{"compound": "orthorhombic ordered Ba0.5Sr0.25Ca0.25", "space_group": "Pmmm, no. 47", "method": "DFT (LDA)", "volume per atom [Å³/atom]": 47.5}
{"compound": "monoclinic Zr3S3SeTe2", "space_group": "Cm, no. 8", "system": "+1.5% isotropic strain within the (001) plane", "method": "rVV10", "volume per atom [Å³/atom]": 27.3}